DFT results

When AlGaN$_{2}$ (0001) covered by GdB$_{6}$ is calculated with DFT (r2SCAN), the interface energy is 1.26 J/m².
We ran DFT (r2SCAN) on the interface between Mn$_{3}$Zn and a-SiO$_{2}$ (remark: a learned potential made the glass) and found that its effective work function is 3.951 eV, its work function of the parted electrode is 4.196 eV and its unrelaxed work of separation is 0.334 J/m².
We ran r²SCAN+rVV10 on cubic ZrO$_{2}$ (110) covered by tetragonal Nb$_{5}$Te$_{4}$ (100) and found that its shortest distance across is 2.21 Å and its interface dipole is 2.07 eV.
When monoclinic Ga$_{2}$O$_{3}$ (100) with a tetragonal SnO$_{2}$ (101) overlayer is calculated with r²SCAN+rVV10 with HSE06 band edges, the valence offset (film less substrate) is 0.22 eV and the conduction offset (film less substrate) is -1.09 eV.